Computed values

## gaseous AlMe2(OiPr)⁺, doublet, cation of: isopropoxodimethylaluminium (DMAI)
ωB97X-D3(BJ) results
zero point energy (ZPE): 4.594 eV

## gaseous ScCl2⁺, singlet, cation of: scandium dichloride
ωB97X-D3(BJ) results
zero point energy (ZPE): 0.071 eV

## gaseous GeH2MeCl⁻, doublet, anion of: chloro(methyl)germane
ωB97X-D3(BJ) results
remark: the ion is at best metastable
zero point energy (ZPE): 1.373 eV
ω_min (harmonic): 98 cm-1
highest vibrational frequency in the harmonic approximation: 3162 cm-1

## gaseous Se(NHMe)2⁻, doublet, in loosely held pieces, anion of: bis(methylamido)selenium
ωB97X-D3(BJ) results
remark: the ion is at best metastable
zero point energy (ZPE): 2.850 eV

## gaseous LaCl2(NMe2)⁻, doublet, anion of: dichloro(dimethylamido)lanthanum
ωB97X-D3(BJ) results
zero point energy (ZPE): 2.232 eV

## gaseous SiCl3Br⁻, doublet, anion of: bromotrichlorosilane
ωB97X-D3(BJ) results
zero point energy (ZPE): 0.141 eV
ω_min (harmonic): 86 cm-1
highest vibrational frequency in the harmonic approximation: 501 cm-1

## gaseous Nb(NtBu)Br3⁻, doublet, anion of: tribromo(tert-butylimido)niobium
ωB97X-D3(BJ) results
zero point energy (ZPE): 3.508 eV

## gaseous PbOCl2⁺, doublet, cation of: dichlorooxolead
ωB97X-D3(BJ) results
zero point energy (ZPE): 0.105 eV

## gaseous ReF4, name: rhenium tetrafluoride
ωB97X-D3(BJ) results
zero point energy (ZPE): 0.235 eV
ω_min (harmonic): 122 cm-1
highest vibrational frequency in the harmonic approximation: 736 cm-1

## gaseous Se(OH)2, name: dihydroxoselenium
ωB97X-D3(BJ) results
zero point energy (ZPE): 0.779 eV
ω_min (harmonic): 278 cm-1
highest vibrational frequency in the harmonic approximation: 3843 cm-1

## gaseous AlH2(iPr)⁻, doublet, anion of: dihydrido(isopropyl)aluminium
ωB97X-D3(BJ) results
zero point energy (ZPE): 2.834 eV

## gaseous InF(OH)2⁻, doublet, anion of: fluorodihydroxoindium
ωB97X-D3(BJ) results
zero point energy (ZPE): 0.715 eV
ω_min (harmonic): 111 cm-1
highest vibrational frequency in the harmonic approximation: 3870 cm-1